{"formula": "alpha-quartz SiO2", "sg": "P3221", "case": "Sn on Si's site next to a vacancy of Si, net spin 0 μB at charge -2 and 1 μB at charge -3", "xc": "HISS", "remark": "the same atoms are lower as another defect; it has rearranged away from the named sites; one charge is never the lowest (negative U); an unsure charge correction; this method missed its lab check", "(3-/2-) defect level above the top of the valence band [eV]": 7.98, "(3-/2-) defect level below the bottom of the conduction band [eV]": 0.99}
{"formula": "tetragonal gallium aluminum antimonide GaAlSb₂", "sg": "P-4m2", "case": "point defect P(Ga), ordered alloy", "xc": "r2SCAN+rVV10 with HSE06 band edges", "remark": "a charge may not be stable; spin-orbit coupling matters here, and is left out", "(+/2+) defect level above the top of the valence band [eV]": 0.25, "(+/2+) defect level below the bottom of the conduction band [eV]": 0.84}
{"formula": "zinc blende CdTe", "case": "point defect Rh(Cd)", "xc": "r2SCAN+rVV10 with HSE06 band edges", "remark": "spin-orbit coupling matters here, and is left out; less sure for a partly filled d or f shell", "(0/+) defect level above the top of the valence band [eV]": 0.29, "(0/+) defect level below the bottom of the conduction band [eV]": 1.28, "(-/0) defect level above the top of the valence band [eV]": 1.29, "(-/0) defect level below the bottom of the conduction band [eV]": 0.28}
{"formula": "wurtzite GaN", "sg": "P6₃mc", "case": "point defect B(Ga)", "xc": "r2SCAN with HSE06 band edges + a polaron self-interaction correction", "remark": "a charge may not be stable; the host's gap may be too narrow", "(0/+) defect level above the top of the valence band [eV]": 0.11, "(0/+) defect level below the bottom of the conduction band [eV]": 3.10}
{"formula": "zinc-blende ZnS", "sg": "F-43m", "case": "Au on Zn's site", "xc": "r2SCAN with HSE06 band edges + a polaron self-interaction correction", "remark": "spin-orbit coupling matters here, and is left out; less sure for a partly filled d or f shell; the host's gap may be too narrow; this method missed its lab check", "(-/0) defect level above the top of the valence band [eV]": 1.30, "(-/0) defect level below the bottom of the conduction band [eV]": 2.08, "expt.": "ZnS (phase not stated): defect level above the valence band 1200 meV (for Au, acceptor)"}
{"formula": "an extra Ir atom in amorphous TiO2", "case": "mean over cells' lowest sites", "xc": "r2SCAN+rVV10 on r2SCAN geometries", "remark": "not checked against measurements; a learned potential made the glass", "(+/3+) defect level above the top of the valence band [eV]": 2.13}
{"formula": "zinc-blende ZnSe", "sg": "F-43m", "case": "Cu on Zn's site, net spin 1 μB at charge 0 and 0 μB at charge -1", "xc": "HSE06", "(-/0) defect level above the top of the valence band [eV]": 0.64, "(-/0) defect level below the bottom of the conduction band [eV]": 1.78, "expt.": "ZnSe (F-43m): defect level above the valence band 0.6 eV (for Cu, deep acceptor), defect level below the conduction band 1.98 eV (single crystal, for Cu, acceptor, Cu on Zn site, singly negative to neutral)"}
{"formula": "tetragonal PbTiO3", "sg": "P4mm", "case": "interstitial Pd", "xc": "r2SCAN with HSE06 band edges", "remark": "a lower state may be missing; less sure for a partly filled d or f shell; a charge may not be stable; the host's gap is unsure", "(+/2+) defect level above the top of the valence band [eV]": 1.99, "(+/2+) defect level below the bottom of the conduction band [eV]": 1.06, "(0/+) defect level above the top of the valence band [eV]": 2.02, "(0/+) defect level below the bottom of the conduction band [eV]": 1.03}
{"formula": "an adatom of Zr on free-standing monolayer h-BN", "xc": "HSE06", "remark": "such values missed their lab check", "(+/2+) defect level above the top of the valence band [eV]": -1.08, "charge-state transition energy E(+2/+1) on the absolute vacuum scale [eV]": -7.65, "(0/+) defect level above the top of the valence band [eV]": 2.53, "charge-state transition energy E(+1/0) on the absolute vacuum scale [eV]": -4.04}
{"formula": "rhombohedral zinc indium gallium oxide ZnInGaO₄", "sg": "R3m", "case": "point defect Sr(In)", "xc": "HSE06", "remark": "the host's gap may be too narrow; not checked against measurements", "(-/+) defect level above the top of the valence band [eV]": 0.60, "(-/+) defect level below the bottom of the conduction band [eV]": 2.46}
{"formula": "ferroelectric NbLiO₃", "case": "point defect Ni(Nb)", "xc": "DD-RSH-CAM", "remark": "less sure for a partly filled d or f shell; a charge may not be stable; this method missed its lab check", "(0/2+) defect level above the top of the valence band [eV]": 2.26, "(0/2+) defect level below the bottom of the conduction band [eV]": 3.93, "(3-/0) defect level above the top of the valence band [eV]": 2.56, "(3-/0) defect level below the bottom of the conduction band [eV]": 3.64}
{"formula": "orthorhombic Si₂CN₄", "sg": "Aea2", "case": "point defect Rh(Si)", "xc": "DD-RSH-CAM", "remark": "less sure for a partly filled d or f shell; the carriers may be the host's own; a charge may not be stable", "(+/3+) defect level above the top of the valence band [eV]": 0.61, "(+/3+) defect level below the bottom of the conduction band [eV]": 6.85, "(3-/2-) defect level above the top of the valence band [eV]": 6.26, "(3-/2-) defect level below the bottom of the conduction band [eV]": 1.19, "(4-/3-) defect level above the top of the valence band [eV]": 6.88, "(4-/3-) defect level below the bottom of the conduction band [eV]": 0.58}
{"formula": "hafnium zirconium oxide HfZrO₄", "sg": "Pc", "case": "Mg(Hf)–V(O) pair, at an O site coordinated by 2 Hf and 1 Zr (mean distance 2.11 Å), magnetic moment 0 μB in charge state 0 and 1 μB in charge state -1", "xc": "DD-r2SCAN", "(-/0) defect level above the top of the valence band [eV]": 4.78, "(-/0) defect level below the bottom of the conduction band [eV]": 1.55}
{"formula": "P on O's site in free-standing monolayer BiOCl", "xc": "r2SCAN+rVV10 + spin-orbit coupling", "remark": "one charge is never the lowest in HSE06 (negative U); such values missed their lab check", "(0/+) defect level above the top of the valence band [eV]": 2.70, "(0/+) defect level below the bottom of the conduction band [eV]": 0.15, "charge-state transition energy E(+1/0) on the absolute vacuum scale [eV]": -5.04, "(-/0) defect level above the top of the valence band [eV]": 1.08, "(-/0) defect level below the bottom of the conduction band [eV]": 1.77, "charge-state transition energy E(0/-1) on the absolute vacuum scale [eV]": -6.66}
{"formula": "cubic Y₂O₃", "case": "point defect Zr(Y), Y site type: 6 × O at mean 2.28 Å, spin polarization 0 μB at q = +1 and 1 μB at q = 0, metastable minimum used for q = +1", "xc": "DD-r2SCAN", "(0/+) defect level above the top of the valence band [eV]": 5.79, "(0/+) defect level below the bottom of the conduction band [eV]": 1.03}
{"formula": "excess Y atom in non-crystalline Si₂N₂O", "case": "average of the lowest-energy sites of the cells", "xc": "PBEsol on r2SCAN geometries", "remark": "not checked against measurements; a learned potential made the glass; the guest binds to a flaw of the glass in some cells; this method may prefer other sites; a charge between them is left out, as it didn't stay on the guest", "(+/3+) defect level above the top of the valence band [eV]": 0.33}
{"formula": "diamond cubic Si", "sg": "Fd-3m", "case": "In on Si's site next to interstitial O, net spin 1 μB at charge 0 and 0 μB at charge -1", "xc": "r²SCAN", "remark": "the pair isn't bound at some charges; this method missed its lab check", "(-/0) defect level above the top of the valence band [eV]": 0.17, "(-/0) defect level below the bottom of the conduction band [eV]": 0.60}
{"formula": "monoclinic HfO₂", "sg": "P2₁/c", "case": "Hᵢ–Oᵢ pair, total magnetic moment 0 μB for q = +1 and 1 μB for q = 0, metastable configuration at q = 0", "xc": "HSE06", "remark": "one charge is never the lowest (negative U)", "(0/+) defect level above the top of the valence band [eV]": 2.57, "(0/+) defect level below the bottom of the conduction band [eV]": 3.15}
{"formula": "InAl3P4", "sg": "P-43m", "case": "Na on In's site, an ordered alloy", "xc": "r2SCAN with HSE06 band edges", "remark": "the host's gap may be too narrow", "(0/+) defect level above the top of the valence band [eV]": 0.36, "(0/+) defect level below the bottom of the conduction band [eV]": 2.04, "(-/0) defect level above the top of the valence band [eV]": 0.82, "(-/0) defect level below the bottom of the conduction band [eV]": 1.58, "(2-/-) defect level above the top of the valence band [eV]": 1.15, "(2-/-) defect level below the bottom of the conduction band [eV]": 1.26}
{"formula": "rutile SnO2", "sg": "P42/mnm", "case": "interstitial Si", "xc": "r2SCAN with HSE06 band edges", "remark": "a lower state may be missing; an unsure finite-size correction; the host's gap may be too narrow", "(+/3+) defect level above the top of the valence band [eV]": 2.78, "(+/3+) defect level below the bottom of the conduction band [eV]": 0.07}
{"formula": "monoclinic scandium aluminum nitride ScAl₇N₈", "sg": "Cm", "case": "point defect Ptᵢ, ordered alloy", "xc": "DD-RSH-CAM", "remark": "a lower state may be missing; not converged with the cell's size; spin-orbit coupling matters here, and is left out; less sure for a partly filled d or f shell; this method missed its lab check", "(0/+) defect level above the top of the valence band [eV]": 1.89, "(0/+) defect level below the bottom of the conduction band [eV]": 4.11, "(2-/0) defect level above the top of the valence band [eV]": 5.64, "(2-/0) defect level below the bottom of the conduction band [eV]": 0.37}
{"formula": "hexagonal La₂O₃", "case": "Ge(La)–Oᵢ pair, ground-state structure at each charge state q", "xc": "HSE06", "remark": "the pair may not be bound; not checked against measurements", "(+/2+) defect level above the top of the valence band [eV]": 0.85, "pressure dependence of the (+2/+1) level above EV, d(ET − EV)/dP [meV/GPa]": -70, "pressure coefficient of the (+2/+1) transition level relative to the conduction band, as depth below the CBM [meV/GPa]": 75}
{"formula": "cubic gallium aluminum phosphide GaAl₃P₄", "sg": "P-43m", "case": "point defect Nᵢ, ordered alloy", "xc": "r2SCAN with HSE06 band edges", "remark": "a lower state may be missing; a charge may not be stable", "(+/2+) defect level above the top of the valence band [eV]": 0.04, "(+/2+) defect level below the bottom of the conduction band [eV]": 2.26}
{"formula": "tetragonal Al₂SbAs", "sg": "P-4m2", "case": "point defect Re(Al), ordered alloy", "xc": "DD-RSH-CAM", "remark": "spin-orbit coupling matters here, and is left out; less sure for a partly filled d or f shell", "(0/+) defect level above the top of the valence band [eV]": 0.48, "(0/+) defect level below the bottom of the conduction band [eV]": 0.94}
{"formula": "β-Ga₂O₃", "sg": "C2/m", "case": "Hf(Ga)–Hᵢ pair, ground-state structure at each charge state q", "xc": "r²SCAN", "remark": "the pair may not be bound; not checked against measurements", "(0/2+) defect level above the top of the valence band [eV]": 2.92, "pressure dependence of the (+2/0) level above EV, d(ET − EV)/dP [meV/GPa]": 3, "pressure coefficient of the (+2/0) transition level relative to the conduction band, as depth below the CBM [meV/GPa]": 42}
{"formula": "triclinic Ge₄Se₃S", "sg": "P-1", "case": "point defect Pdᵢ, ordered alloy", "xc": "r2SCAN+rVV10 with HSE06 band edges", "remark": "a lower state may be missing; less sure for a partly filled d or f shell; a charge may not be stable", "(0/2+) defect level above the top of the valence band [eV]": 0.22, "(0/2+) defect level below the bottom of the conduction band [eV]": 1.23}
{"formula": "MgZnO2", "sg": "Pmc21", "case": "W on Zn's site, an ordered alloy", "xc": "DD-RSH-CAM", "remark": "spin-orbit coupling matters here, and is left out; less sure for a partly filled d or f shell; the host's gap may be too wide", "(0/+) defect level above the top of the valence band [eV]": 5.54, "(0/+) defect level below the bottom of the conduction band [eV]": 0.19}
{"formula": "free-standing 2H-MoSe₂ monolayer containing C_Se next to V_Se in the opposite Se sublayer", "xc": "HSE06", "remark": "the defect holds the carrier little better than the perfect sheet does; such values missed their lab check", "(2-/-) defect level above the top of the valence band [eV]": 2.28, "(2-/-) defect level below the bottom of the conduction band [eV]": -0.31, "charge-state transition energy E(-1/-2) on the absolute vacuum scale [eV]": -3.44}
{"formula": "excess La atom in non-crystalline MgSiO₃", "case": "average of the lowest-energy sites of the cells", "xc": "r²SCAN", "remark": "not checked against measurements; a learned potential made the glass; a charge between them is left out, as it didn't stay on the guest", "(+/3+) defect level above the top of the valence band [eV]": 3.42}
{"formula": "rutile GeO₂", "case": "Ge-site vanadium, spin state with total moment 0 μB for defect charge +1 and 1 μB for defect charge 0", "xc": "r²SCAN", "remark": "this method missed its lab check", "(0/+) defect level above the top of the valence band [eV]": 0.39, "(0/+) defect level below the bottom of the conduction band [eV]": 2.11}
{"formula": "tetragonal magnesium zinc selenide MgZnSe₂", "sg": "P-4m2", "case": "point defect P(Mg), ordered alloy", "xc": "r2SCAN+rVV10 with HSE06 band edges", "remark": "the host's gap may be too narrow", "(0/+) defect level above the top of the valence band [eV]": 1.76, "(0/+) defect level below the bottom of the conduction band [eV]": 1.18, "(-/0) defect level above the top of the valence band [eV]": 2.42, "(-/0) defect level below the bottom of the conduction band [eV]": 0.52}
{"formula": "C", "sg": "Fd-3m", "case": "Ge on C's site next to Mg on C's site, net spin 0 μB at charge 0 and 1 μB at charge -1", "xc": "HISS", "remark": "it has rearranged away from the named sites; this method missed its lab check", "(-/0) defect level above the top of the valence band [eV]": 4.93, "(-/0) defect level below the bottom of the conduction band [eV]": 1.09}